First-principles data

| crystal | symmetry | case | theory | remark | BEEF-vdW excess energy over the more stable structure reported for the trial [meV/atom] |
|---|---|---|---|---|---|
| AgCuO2 | C2/m | compare: structure | BEEF-vdW against the same structure | relaxed again to an a axis 8% longer than its try's | -40 |